DFT results

* LiO2Cl [P42/ncm], sheet, 2 layers: HSE06+D3 theoretical smallest direct gap 4.624 eV
* Sn₈Au₂NiCo [I4/mmm, #139]: HSE06 density of states within about 0.4 eV of the Fermi level 0.368 states/eV per atom, highest zone-centre vibration of the computed cell 170.8 cm⁻¹
* GaTiF₅ [C2/c, #15], V_Ga⁰, 28-atom simulation cell, with respect to the elemental phases: HSE06 (remark: doubtful: it includes the strain energy of another functional's geometry) formation energy 0.9 eV
* La₂BaO₂(101) [I4/mmm, #139], 12.2 Å slab: r2SCAN mean distance to the nearest neighbour 2.678 Å, distance between the film's outermost nuclei 10.50 Å, shortest distance between two atoms 2.276 Å